Simulation summary

Within PBEsol on HSE06 geometries, Cl on O's site next to interstitial F in monoclinic ZrO2 [P21/c] (charge -1, spin 1/2, on the O site with 3 Zr at a mean 2.09 Å, about C1 symmetry, nucleus: Zr with 6 O at 2.12 to 2.30 Å and 1 Cl at 2.48 Å, with the most spin) (remark: hardly checked against measurements for such a metal; much of the isotropic part may be the PAW potential's error; the isotropic part is numerically unsure by about 3 MHz; the orbital term is left out, and may be large; the isotropic part lacks core polarization) is found to have a ⁹¹Zr isotropic hyperfine coupling constant of 41.6 MHz.
Within PBEsol on HSE06 geometries, a defect pair of a W substitutional on Hf and a vacancy on the O sublattice (W_Hf–V_O) in HfZrO₄ [Pc] (polar orthorhombic phase, Hf and Zr in alternate (001) planes, charge +1, spin 1/2, on the O site with 2 Hf and 2 Zr at a mean 2.19 Å, about C1 symmetry, nucleus: Zr with 6 O at 2.03 to 2.34 Å, 3.35 Å from the atom with the most spin) (remark: hardly checked against measurements for such a metal; the isotropic part is numerically unsure by about 3 MHz; the isotropic part lacks core polarization) is found to have a ⁹¹Zr isotropic hyperfine coupling constant of 5.73 MHz.